DFT results

Within SevenNet-l3i5 (machine-learned potential), La2AgZn3 in Cm is found to have an E_form of -0.37 eV/atom. Ga2GeS in No. 166 was studied in DFT (r2SCAN), where its average volume per atom equals 18.3 Å3/atom. Within hybrid DFT (HSE06), potassium calcium bromide (KCaBr3) in No. 63 (-1.5% (001) biaxial strain) is found to have a first-shell Ca bond distance (max.) of 2.907 Å and a strain component in the direction normal to (001) of 0.927 %. Within rMS-RPBEl, BaAg2PtAu in I4mm is found to have an E_form of -0.32 eV/atom. VRuIr2O8 in Immm was studied in MN15-L (remark: doubtful: the cells may be in different spin or electronic states, so their differences needn't come from the stated change), where its average DOS within approximately ±0.4 eV of the Fermi level equals 0.403 states/eV per atom. InAg2Ti in No. 99 was studied in DFT (PBEsol), where its E_form equals -0.05 eV/atom. Nb3ZrC4 in No. 65 was studied in HSE03, where its calculated Eg equals 0.00 eV. Ta8SiC3 in No. 164 was studied in hybrid DFT (HSE06), where its E_form equals -0.44 eV/atom.